According to r2SCAN meta-GGA, In<sub>2</sub>O<sub>3</sub> (Ia-3) doped with hafnium to 4.8×10²⁰ cm⁻³ (1.56% of the indium sites) (periodic array of neutral dopants, site beside 6 O, at the undoped r2SCAN lattice, site symmetry 2) (remark: not checked against measurements; another form is close in energy, and other methods may prefer it) has a linear lattice strain per dopant density of 1.09 Å³ and a computed change in the band gap from the dopants' lattice strain alone of -0.009 eV.
At the r2SCAN meta-GGA level, In<sub>2</sub>O<sub>3</sub> (Ia-3) doped with scandium to 4.8×10²⁰ cm⁻³ (1.56% of the indium sites) (periodic array of neutral dopants, site beside 6 O, at the undoped r2SCAN lattice, site symmetry 2) (remark: not checked against measurements; another form is close in energy, and other methods may prefer it) shows a linear lattice strain per dopant density of -0.84 Å³ and a computed change in the band gap from the dopants' lattice strain alone of 0.007 eV.